r²SCAN+rVV10 run on BaAg2SiSe2S2 (C2) finished: CBM effective mass = 0.26 m_e
r2SCAN meta-GGA run on orthorhombic ZrTi2Rh2In3 (Amm2, #38) finished: volume = 18.4 A^3/atom
r²SCAN shifted to the HSE06 gap run on tetragonal thallium tetrafluoroaluminate (I4/mcm, #140) finished: optical absorption edge at 1 μm⁻¹ (direct transitions only) = 5.46 eV, calculated absorption threshold measured from the band-gap energy = 0.05 eV, optical absorption edge at 10 μm⁻¹ (direct transitions only) = 5.53 eV, direct absorption coefficient at 589 nm = 0.00 per μm, ideal solar cell efficiency η (thickness L = 0.5 μm, direct absorption) = 0.0 %
r2SCAN meta-GGA run on orthorhombic Sr4CuAg3 (Pmm2, #25) (remark: metallic, and in good metals electrons carry most of the heat) finished: bulk modulus divided by modulus of rigidity = 2.01, longitudinal wave speed cL = 3.17 km s⁻¹, transverse sound velocity = 1.73 km s⁻¹, mean acoustic wave velocity = 1.93 km s⁻¹, Debye temperature (ΘD) = 184 K, κ_min = 0.38 W/mK
r2SCAN meta-GGA run on tetragonal MgPt6Al (P4/mmm, #123) finished: average interband ε₂ between 800 and 2500 nm = 31
r2SCAN meta-GGA run on tetragonal ScMn2Pt9 (P4/mmm, #123) finished: scandium 3d density of states at the Fermi energy per eV per scandium atom = 0.21, manganese 3d density of states at the Fermi energy per eV per manganese atom = 0.22, platinum 5d density of states at the Fermi energy per eV per platinum atom = 0.83
HSE06 hybrid DFT run on Rb4NaHg3F12 (Im-3m) finished: maximum absolute local magnetic moment on Hg (atomic-sphere integration) = 0.12 μB
r2SCAN meta-GGA run on tetragonal CaRh4Ge6 (I-42m, #121) finished: real relative permittivity (n² − k²) at 633 nm = 16, imaginary part of the relative permittivity at 633 nm = 19
HSE06 hybrid DFT run on Na3Ca2NbS6 (C2/m) finished: calculated band gap = 1.93 eV
r2SCAN meta-GGA run on orthorhombic Sr4GaSn3 (Pmm2, #25) (remark: metallic, and in good metals electrons carry most of the heat) finished: bulk modulus divided by modulus of rigidity = 1.41, longitudinal wave speed cL = 3.84 km s⁻¹, transverse sound velocity = 2.32 km s⁻¹, mean acoustic wave velocity = 2.56 km s⁻¹, Debye temperature (ΘD) = 236 K, κ_min = 0.45 W/mK
r2SCAN meta-GGA run on tetragonal RhPd3Cu12 (P4/mmm, #123) finished: ρλ product along the least favorable axis = 10.2 ×10⁻¹⁶ Ω m²
r2SCAN meta-GGA run on orthorhombic TlAc3O6 (Cmc21, #36) finished: mean atoms-in-molecules (AIM) charge on Tl = 1.36 e, mean atoms-in-molecules (AIM) charge on Ac = 2.26 e, mean atoms-in-molecules (AIM) charge on O = -1.36 e